* In2PbF4 (I4/mmm, No. 139), two-dimensional (2D) nanosheet, 3L: r2SCAN+rVV10 mean distance to the nearest neighbour 2.460 Å, height between the outermost atoms 21.56 Å, mean spacing of the layers 7.872 Å
* AgMnO4 (P2_1/c, No. 14), (010) surface, film 12.5 angstroms in thickness: DFT (r2SCAN) mean distance to the nearest neighbour 1.711 Å, distance between the film's outermost nuclei 11.49 Å, shortest distance between two atoms 1.590 Å
* Ag5Al, film with its surfaces parallel to the (10-10) planes, thickness ≈ 9 Å, indexed as {11-20} in the underlying hexagonal cell, Au substituted for the outermost Ag: DFT-PBEsol mean distance to the nearest neighbour 2.681 Å, height between the outermost atoms 6.954 Å, distance from a replaced site to the nearest atom of the rest of the film 2.591 Å
* Ti5In (Cmmm, No. 65), (100) surface, film 8.2 angstroms in thickness: DFT (r2SCAN) mean distance to the nearest neighbour 2.780 Å, distance between the film's outermost nuclei 6.668 Å, shortest distance between two atoms 2.738 Å
* Ta2Al (I4_1/amd, No. 141), (001) surface, film 6.5 angstroms in thickness: DFT (r2SCAN) mean distance to the nearest neighbour 2.809 Å, distance between the film's outermost nuclei 4.311 Å, shortest distance between two atoms 2.808 Å
* SnTiO3 (P2_1/m, No. 11), (010) surface, film 7.5 angstroms in thickness: hybrid DFT (HSE06) mean distance to the nearest neighbour 1.855 Å, distance between the film's outermost nuclei 5.903 Å, shortest distance between two atoms 1.763 Å
* In3Se2S2 (C2/m), (010) surface, 9.6 Å film: DFT (r2SCAN) mean distance to the nearest neighbour 2.602 Å, distance between the film's outermost nuclei 8.550 Å, shortest distance between two atoms 2.506 Å
* SrPb2F6 (Immm, No. 71), (001) surface, film 6.2 angstroms in thickness: hybrid DFT (HSE06) mean distance to the nearest neighbour 2.433 Å, distance between the film's outermost nuclei 3.930 Å, shortest distance between two atoms 2.409 Å